Simulation summary

Calculations on W$_4$S$_5$Se$_3$ [Pm] (Pm-ordered, unlike-pair fraction 25%) with MACE-MPA-0+D3(BJ) (machine-learned potential) yield a relative energy taking the Pm atomic ordering with 45% unlike-species pairs as zero of -4.575 meV atom⁻¹.